Q: What does r2SCAN+D3(BJ)-ATM give for the Si_P defect in BaMg2P2 (I4/mmm) (1 of 18 replaced)?
A: The M_tot per cell is 1 Bohr magnetons and the largest atomic spin magnetic moment is 0.276 Bohr magnetons.

Q: What does r2SCAN+rVV10 give for a neutral W vacancy (site 3 of 4) in W2SSe3 (Pmm2) (24-atom cell) (remark: doubtful: the moment doesn't fit the electron count, so bands are partly filled on this k-mesh)?
A: The M_tot per cell is 1.75 Bohr magnetons and the largest atomic spin magnetic moment is 0.232 Bohr magnetons.

Task: estimate the DFT-HSE06 result for the O_i× defect in ordered MoS0.5Te1.5 (P3m1) (periodic cell with 36 atoms) (remark: doubtful).
Answer: M_tot per cell 0.500 Bohr magnetons and largest atomic spin magnetic moment 0.077 Bohr magnetons

Task: estimate the MS0 result for the In_Zn defect (site 2 of 2) in MgCdZnSe3 (P3m1) (1 of 6 replaced) (remark: doubtful: the moment doesn't fit the electron count, so bands are partly filled on this k-mesh).
Answer: M_tot per cell 0.778 Bohr magnetons and largest atomic spin magnetic moment 0.211 Bohr magnetons

Q: What does rMS-RPBEl give for the Cl_O defect in CaOF (C2/m) (1 of 8 replaced)?
A: The M_tot per cell is 1 Bohr magnetons and the largest atomic spin magnetic moment is 0.646 Bohr magnetons.

Task: estimate the GAM result for the In_Mn defect (site 2 of 2) in manganese antimony telluride (P-1) (1 of 4 replaced) (remark: not the ground state; doubtful: the moment doesn't fit the electron count, so bands are partly filled on this k-mesh).
Answer: M_tot per cell 14.7 Bohr magnetons and largest atomic spin magnetic moment 4.285 Bohr magnetons

Q: What does sX-LDA give for the Vac_Ba× defect in Ba2CuO2F (R-3m) (periodic cell with 42 atoms)?
A: The M_tot per cell is 2 Bohr magnetons and the largest atomic spin magnetic moment is 0.493 Bohr magnetons.

Q: What does rVV10 give for the Nb_Hf defect (site 3 of 4) in ordered HfS0.25Se1.75 (Pm) (1 of 8 replaced) (remark: doubtful)?
A: The M_tot per cell is 1 Bohr magnetons and the largest atomic spin magnetic moment is 0.588 Bohr magnetons.

Q: What does DFT-PBEsol give for the P_O defect (site 2 of 2) in Y3ScO6 (R-3) (1 of 24 replaced)?
A: The M_tot per cell is 1 Bohr magnetons and the largest atomic spin magnetic moment is 0.476 Bohr magnetons.

Task: estimate the DFT-HSE06 result for the H_i× defect in barium nitride hydride (R3m) (periodic cell with 28 atoms) (remark: doubtful).
Answer: M_tot per cell 0.250 Bohr magnetons and largest atomic spin magnetic moment 0.006 Bohr magnetons

Task: estimate the DFT-PBEsol result for Ru substituting for Ca in K2NiF4-type Ca2SiO4 (I4/mmm) (1 in 10).
Answer: M_tot per cell 4 Bohr magnetons and largest atomic spin magnetic moment 2.318 Bohr magnetons

Q: What does DFT-r2SCAN give for Zr substituting for Mg in MgTe (F-43m) (1 in 16)?
A: The M_tot per cell is 2 Bohr magnetons and the largest atomic spin magnetic moment is 1.306 Bohr magnetons.

Q: What does DFT-PBEsol give for the Bi_Zn defect in hexagonal zinc telluride (P63mc) (1 of 18 replaced) (remark: doubtful: the moment doesn't fit the electron count, so bands are partly filled on this k-mesh)?
A: The M_tot per cell is 0.750 Bohr magnetons and the largest atomic spin magnetic moment is 0.174 Bohr magnetons.

Task: estimate the TM result for Mg2Zn5FeSe4Te4 (P3m1) (distant pair).
Answer: M_tot per cell 8 Bohr magnetons and largest atomic spin magnetic moment 3.319 Bohr magnetons

Q: What does DFT-r2SCAN give for the Pt_Ni defect (next to 6 Au and 6 Ni) in Ni7Au2 (P-31m) (1 of 21 replaced) (remark: doubtful)?
A: The M_tot per cell is 14.84 Bohr magnetons.

Q: What does AM05 give for Ag substituting for Y in Y2C3N6 (C2/m) (1 in 6) (remark: doubtful)?
A: The M_tot per cell is 0.431 Bohr magnetons and the largest atomic spin magnetic moment is 0.084 Bohr magnetons.

Q: What does DFT-r2SCAN give for Pd substituting for In in YInO3 (P63cm) (1 in 6)?
A: The M_tot per cell is 1 Bohr magnetons and the largest atomic spin magnetic moment is 0.576 Bohr magnetons.

Q: What does DFT-PBEsol give for a neutral Tl vacancy (site 1 of 2) in KScTl2I6 (R3) (30-atom cell) (remark: doubtful: the moment doesn't fit the electron count, so bands are partly filled on this k-mesh)?
A: The M_tot per cell is 0.556 Bohr magnetons and the largest atomic spin magnetic moment is 0.084 Bohr magnetons.

Task: estimate the PBEsol+SOC result for the As_S defect (5-fold site) in Ba6ZrS8 (Fm-3m) (1 of 16 replaced).
Answer: M_tot per cell 0.992 Bohr magnetons, largest atomic spin magnetic moment 0.293 Bohr magnetons and maximum on-site orbital magnetic moment (absolute value) 0.109 Bohr magnetons

Task: estimate the r2SCAN+D3(BJ) result for the Vac_Nb× defect in NbS2F2 (P-1) (periodic cell with 30 atoms).
Answer: M_tot per cell 1 Bohr magnetons and largest atomic spin magnetic moment 0.297 Bohr magnetons

Q: What does DFT-PBEsol give for the Vac_Zn× defect (next to 3 Se and 1 Te) in ordered ZnSe0.75Te0.25 (Amm2) (periodic cell with 32 atoms) (remark: doubtful: the moment doesn't fit the electron count, so bands are partly filled on this k-mesh)?
A: The M_tot per cell is 0.666 Bohr magnetons and the largest atomic spin magnetic moment is 0.128 Bohr magnetons.

Q: What does DFT-r2SCAN give for the Co_Al defect (site 2 of 2) in Sc3In3Al2N8 (P3m1) (1 of 4 replaced)?
A: The M_tot per cell is 4 Bohr magnetons and the largest atomic spin magnetic moment is 2.693 Bohr magnetons.

Task: estimate the rVV10 result for the C_O defect (2-fold site) in copper metasilicate (Pmma) (1 of 24 replaced) (remark: not the ground state).
Answer: M_tot per cell 7.918 Bohr magnetons and largest atomic spin magnetic moment 0.657 Bohr magnetons

Task: estimate the TM result for the N_O defect (5-fold site) in Na2BaMgP2O8 (P-3) (1 of 24 replaced).
Answer: M_tot per cell 1 Bohr magnetons and largest atomic spin magnetic moment 0.521 Bohr magnetons

Q: What does DFT-PBEsol give for Nb substituting for Sc in scheelite-type ScVO4 (I41/a) (1 in 8)?
A: The M_tot per cell is 1.999 Bohr magnetons and the largest atomic spin magnetic moment is 0.475 Bohr magnetons.

Task: estimate the TM result for V substituting for Ti in SnB2TiO6 (R-3) (1 in 4).
Answer: M_tot per cell 1 Bohr magnetons and largest atomic spin magnetic moment 1.042 Bohr magnetons

Q: What does DFT-HSE06 give for Sc substituting for Ti in TiMnPtAl (F-43m) (1 in 8) (remark: doubtful)?
A: The M_tot per cell is 0.250 Bohr magnetons and the largest atomic spin magnetic moment is 0.044 Bohr magnetons.

Q: What does rVV10 give for the Sb_Se defect (site 1 of 2) in Mo2VSe2Te4 (P3m1) (1 of 8 replaced)?
A: The M_tot per cell is 2.985 Bohr magnetons and the largest atomic spin magnetic moment is 1.205 Bohr magnetons.

Task: estimate the r2SCAN+D4 result for Sb substituting for Se (next to 2 Hg and 2 Zn) in HgZn2SSe2 (Cm) (1 in 12) (remark: doubtful).
Answer: M_tot per cell 0.333 Bohr magnetons and largest atomic spin magnetic moment 0.074 Bohr magnetons

Q: What does DFT-r2SCAN give for a neutral H interstitial in Sc4In3N7 (Imm2) (28-atom cell) (remark: doubtful)?
A: The M_tot per cell is 0.229 Bohr magnetons and the largest atomic spin magnetic moment is 0.025 Bohr magnetons.

Q: What does MS-B86bl give for the P_Sb defect (site 1 of 3) in Ca2TiPd3Sb4 (C222) (1 of 12 replaced) (remark: doubtful)?
A: The M_tot per cell is 1.337 Bohr magnetons and the largest atomic spin magnetic moment is 0.434 Bohr magnetons.

Q: What does DFT-PBEsol give for the Br_O defect in 2H-barium nickelate (Br doping level: 8.33%)?
A: The M_tot per cell is 1 Bohr magnetons and the largest atomic spin magnetic moment is 0.633 Bohr magnetons.